crystal, symmetry, theory, average volume per atom [Å³/atom]
Y2HgO4, P-3m1, r²SCAN, 16
Ti2W3CuC4, P-6m2, r²SCAN, 11